Computed values

Within r²SCAN+rVV10, a Zr atom (in C6H18N3Zr; bonded to 3 N, and to 4 O of the surface) of the adsorbed product of the step O-H* + Zr(NMe2)4 → O-Zr(NMe2)3* + HNMe2 on OH-terminated β-Ga2O3(010) with 5.8 terminal and 5.8 bridging hydroxyls per nm² (surface coverage 0.73 nm⁻²) (remark: the product may have lower forms) is found to have a shortest bond length Zr-N of 2.07 Å, a longest bond length Zr-N of 2.39 Å, a shortest bond length Zr-O (to the surface) of 2.17 Å, a longest bond length Zr-O (to the surface) of 2.63 Å and a height above the adsorbate-free surface's top heavy atom of 0.2 Å.